Calculations on PbPdF6 (No. 148) (-2% biaxial strain parallel to (0001)) with optB88-vdW yield a theoretical direct band gap of 1.825 eV.
With r2SCAN+rVV10, we obtain for ZnPdRhCd (No. 216) an atomic volume of 15 Å³/atom.
With PBEsol, we obtain for antifluorite Rb2S (Fm-3m) a theoretical band gap Eg of 2.0 eV.
Calculations on SnGaAlMgAs4 (No. 82) with N12 yield a theoretical band gap Eg of 0.8 eV.
Calculations on Mg6Se4TeS (Cm) with PET-OMat-S (machine-learned potential) (remark: without LO-TO splitting) yield an ω_max(Γ) of 324 cm^-1.
With HSE06+D3(BJ), we obtain for ordered Bi2S0.5Se1.5Te (No. 160) a theoretical direct band gap of 0.877 eV and a directional harmonic mean hole mass ⟨1/mh*⟩⁻¹ of 0.191 m_0.
Calculations on WAs2 (No. 12) (+2.4% biaxial strain parallel to (010)) with PET-OMat-S (machine-learned potential) yield a strain energy per atom of 16.59 meV atom⁻¹ and an average in-plane stress (σxx + σyy)/2 (tensile > 0) of 6.081 GPa.
Calculations on Sn2Si3Ge3 (Cm) with PET-OMat-S (machine-learned potential) yield a bulk modulus of 58 GPa.